InGaSe2 (Pmma) by r²SCAN+D3(BJ) => lattice constant a 16.68 Å, lattice constant b 3.886 Å, lattice constant c 6.766 Å
orthorhombic V2Pd3 (Cmcm), (100) slab, 13.5 Å film by r2SCAN (remark: doubtful: the cells may be in different spin or electronic states, so their differences needn't come from the stated change) => surface energy 1.33 J/m2
monoclinic FeMn2S4 (Cm), Fe(Mn)× (4-fold site), 28-atom cell by r2SCAN => density of states within about 0.4 eV of the Fermi level 0.453 states/eV per atom, spin polarisation near the Fermi level 44.46 %, net spin moment of the cell 0.182 μB, largest spin moment on one atom 3.948 μB
cubic YNi4In (F-43m), Y(In)×, 24-atom cell by r2SCAN => density of states within about 0.4 eV of the Fermi level 0.732 states/eV per atom
Sc3AgAu2Al3 (P31c) by r²SCAN+D3(BJ)-ATM => density of states within about 0.4 eV of the Fermi level 0.353 states/eV per atom
hexagonal ordered HfAs0.5P0.5 (P6_3/mmc), (11-20) slab, 3.7 Å film by r2SCAN => work function 4.64 eV
orthorhombic ordered Na0.8Li0.2I (Immm), (100) slab, 6.7 Å film by HSE06 => calculated band gap 3.92 eV
Li2BaMnV2O8 (P-3), neutral V-on-Li antisite, 42-atom cell by N12 => net spin moment of the cell 19 μB, largest spin moment on one atom 4.352 μB
tetragonal ordered Cd0.8Zn0.2Te (I-4m2), V(Cd)× (site 2 of 2), 30-atom cell, from the pure elements by MACE-MPA-0+D3(BJ) (machine-learned potential) => formation energy 1.70 eV
Ni5S5O3 (Cm) by r2SCAN (remark: doubtful: the cell and its end members may not have kept one structure) => energy of mixing from Ni5O8 and Ni5S8 in the C2/m structure 124.7 meV/atom
trigonal BaIr2O6 (P-31m), O(i)×, 27-atom cell, from the pure elements by TM (remark: doubtful: it includes the strain energy of another functional's geometry) => formation energy 0.71 eV
trigonal ordered Cs0.5Rb0.5CdP (P-3m1), (11-20) slab, 11.0 Å film by r2SCAN => electron affinity 2.55 eV